## F-43m BN(110) on Pnnm CaBr2(110)
r2SCAN+rVV10 with HSE06 band edges results
valence band discontinuity ΔE$_v$ (positive if higher in BN): 0.137 eV
conduction band discontinuity ΔE$_c$ (positive if higher in BN): 0.0435 eV

## Pmc21 AlInN2(110) [wurtzite (10-10)] on P4/nmm BiOI(001)
r2SCAN+rVV10 with HSE06 band edges results
valence band discontinuity ΔE$_v$ (positive if higher in AlInN$_2$): 1.22 eV
conduction band discontinuity ΔE$_c$ (positive if higher in AlInN$_2$): 1.72 eV

## P63/mmc GaS(0001) on P41212 SiO2(101)
r2SCAN+rVV10 with HSE06 band edges results
valence band discontinuity ΔE$_v$ (positive if higher in GaS): 3.29 eV
conduction band discontinuity ΔE$_c$ (positive if higher in GaS): -1.99 eV

## Fm-3m ScN(100) on P63/mmc CuScO2(10-10)
r2SCAN+rVV10 with HSE06 band edges results
valence band discontinuity ΔE$_v$ (positive if higher in ScN): 0.446 eV
conduction band discontinuity ΔE$_c$ (positive if higher in ScN): -2.28 eV

## tetragonal ZnSnP$_2$(101)/hexagonal InN(11$\bar{2}$0) stack
r2SCAN+rVV10 with HSE06 band edges results
valence band discontinuity ΔE$_v$ (positive if higher in ZnSnP$_2$): 1.23 eV
conduction band discontinuity ΔE$_c$ (positive if higher in ZnSnP$_2$): 2.26 eV

## monoclinic Nb$_2$O$_5$(100)/hexagonal Na$_3$P(0001) stack
r2SCAN+rVV10 with HSE06 band edges results
valence band discontinuity ΔE$_v$ (positive if higher in Nb$_2$O$_5$): -3.89 eV
conduction band discontinuity ΔE$_c$ (positive if higher in Nb$_2$O$_5$): -0.943 eV

## cubic CdTe(100)/orthorhombic La$_3$TaO$_7$(001) stack, lattice match 2
r2SCAN+rVV10 with HSE06 band edges results
valence band discontinuity ΔE$_v$ (positive if higher in CdTe): 1.82 eV
conduction band discontinuity ΔE$_c$ (positive if higher in CdTe): -1.82 eV

## Pnma LaLuO3(100) on Pnma LaYO3(100)
r2SCAN+rVV10 with HSE06 band edges results
valence band discontinuity ΔE$_v$ (positive if higher in LaLuO$_3$): -0.0379 eV
conduction band discontinuity ΔE$_c$ (positive if higher in LaLuO$_3$): 0.162 eV

## orthorhombic MgSiN$_2$(100)/cubic SrTiO$_3$(110) stack
r2SCAN+rVV10 with HSE06 band edges results
valence band discontinuity ΔE$_v$ (positive if higher in MgSiN$_2$): 1.46 eV
conduction band discontinuity ΔE$_c$ (positive if higher in MgSiN$_2$): 3.71 eV

## TiSi2-type RuAl$_2$(111)/cubic RuSi(100) stack
r2SCAN+rVV10 with HSE06 band edges results
valence band discontinuity ΔE$_v$ (positive if higher in RuAl$_2$): 0.578 eV
conduction band discontinuity ΔE$_c$ (positive if higher in RuAl$_2$): 0.476 eV

## enargite-type Cu$_3$PSe$_4$(010)/scheelite-type CaZnF$_4$(112) stack
r2SCAN+rVV10 with HSE06 band edges results
valence band discontinuity ΔE$_v$ (positive if higher in Cu$_3$PSe$_4$): 4.47 eV
conduction band discontinuity ΔE$_c$ (positive if higher in Cu$_3$PSe$_4$): -2.28 eV

## TiO$_2$(101) [P4$_2$/mnm]/tetragonal BaMoO$_4$(101) stack
r2SCAN+rVV10 with HSE06 band edges results
valence band discontinuity ΔE$_v$ (positive if higher in TiO$_2$): 1.37 eV
conduction band discontinuity ΔE$_c$ (positive if higher in TiO$_2$): -0.779 eV

## hexagonal ScAl$_3$C$_3$(10$\bar{1}$0)/rhombohedral MoS$_2$(0001) stack
r2SCAN+rVV10 with HSE06 band edges results
valence band discontinuity ΔE$_v$ (positive if higher in ScAl$_3$C$_3$): 1.13 eV
conduction band discontinuity ΔE$_c$ (positive if higher in ScAl$_3$C$_3$): 0.451 eV

## trigonal AlPO$_4$(0001)/rock-salt PbPo(111) stack
r2SCAN+rVV10 with HSE06 band edges results
valence band discontinuity ΔE$_v$ (positive if higher in AlPO$_4$): -4.38 eV
conduction band discontinuity ΔE$_c$ (positive if higher in AlPO$_4$): 3.32 eV

## P63/mmc WSe2(0001) on Fdd2 PtF4(110)
r2SCAN+rVV10 with HSE06 band edges results
valence band discontinuity ΔE$_v$ (positive if higher in WSe$_2$): 1.33 eV
conduction band discontinuity ΔE$_c$ (positive if higher in WSe$_2$): -0.561 eV

## rock-salt LuN(100)/cubic AlAs(110) stack
r2SCAN+rVV10 with HSE06 band edges results
valence band discontinuity ΔE$_v$ (positive if higher in LuN): -0.366 eV
conduction band discontinuity ΔE$_c$ (positive if higher in LuN): -1.28 eV